Calculations on the second transition state in the aqueous cleavage of the Si-Ge bond of Si(OH)2-Ge on an edge of a ten-atom cage cut from silicon and capped with H, as on a (100) face, with Si elsewhere (a cluster model of SiGe) by HF2⁻ (3 further explicit waters, etchant at 1 mol/L, associative path; at this point: Si-Ge breaks) with B3LYP-D4/C-PCM yield a Si-Ge bond distance (bond to the leaving group) of 3.059 Å and an imaginary frequency magnitude of 64 1/cm.
Calculations on the second transition state in the aqueous oxidation of the Si-Ge bond of SiH(OH)2-GeH3 (a cluster model of SiGe) by H2O2 with HCl (3 further explicit waters, etchant at 1 mol/L, its parts already together, multistep oxidation; at this point: H transfer) with B3LYP-D4/C-PCM yield a Si-Ge bond distance (bond to the leaving group) of 2.406 Å and an imaginary frequency magnitude of 403 1/cm.
Calculations on the first transition state in the aqueous cleavage of the Si-Ge bond of SiH2-Ge on an edge of a ten-atom cage cut from silicon and capped with H, as on a (100) face, with Si elsewhere (a cluster model of SiGe) by F⁻ (3 further explicit waters, etchant at 1 mol/L, associative path; at this point: Si-F forms) with B3LYP-D4/C-PCM yield a Si-Ge bond distance (bond to the leaving group) of 2.458 Å, an imaginary frequency magnitude of 107 1/cm, a length of the forming Si–F bond of 2.270 Å and an attack angle relative to the bond to the leaving group of 173 °.
Calculations on the second intermediate in the aqueous cleavage of the Si-Ge bond of Si(GeH3)(OH)2-GeH3 (a cluster model of SiGe) by HF2⁻ (4 further explicit waters, etchant at 1 mol/L, associative path; at this point: with the bond broken and a new group on the center) with B3LYP-D4/C-PCM yield a Si-Ge bond distance (bond to the leaving group) of 4.258 Å, a Si-F bond length (entering group) of 1.631 Å and an entering group–reaction centre–leaving group bond angle of 81 °.
With B3LYP-D4/C-PCM, we obtain for the first reaction intermediate formed when the HF2⁻ ion cleaves the Si-Ge bond of Si(GeH3)(OH)2-GeH3 (a model cluster for SiGe) in aqueous solution (6 further explicit waters, etchant at 1 mol/L, associative path; at this point: adduct) a Si-Ge bond distance (bond to the leaving group) of 2.420 Å, a Si-F bond length (entering group) of 1.808 Å and an entering group–reaction centre–leaving group bond angle of 85 °.